DFT results

According to LDA, the (110) surface of TiV2Ru (F-43m) (10.6 Å film) has a WF of 4.26 eV.